DFT results

[MACE-MPA-0 (machine-learned potential)] BaMg2Au (Cmcm): lowest optical phonon frequency at Γ (imaginary shown as negative) = 43.88 1/cm
[r2SCAN meta-GGA] Sr2CaMg6Sb6 (P-31m): average volume per atom = 30 Å³ per atom